DFT results

an O dangling bond with three Hf back bonds close to the interface of amorphous HfO2 on monolayer MoS2 (1.4 Å into the amorphous HfO2 from interface 2, total charge +1, reaction: O-H + H on an anion → bare O + H2) was studied in HISS (remark: one path at one site in one model; not checked against measurements), where its energy of the initial state relative to the neutral dangling bond alone, H2 in the gas and a hole at the valence edge of monolayer MoS2 equals -5.80 eV.